Calculated properties

We ran optB88-vdW on a film with its surfaces parallel to the (10-10) planes of Ca2MgIn6 intermetallic (around 11 Å in thickness, indices relative to the ordered structure's axes, outermost In exchanged for Ga) and found that its average DOS within approximately ±0.2 eV of the Fermi level is 0.394 states/eV per atom. We ran r2SCAN meta-GGA on neutral V_{Ni} (10-fold site) in YFe4Ni8 intermetallic (C2/m, No. 12) (supercell size: 26 atoms, reference: pure elements) and found that its defect formation enthalpy ΔH_f is 1.43 eV.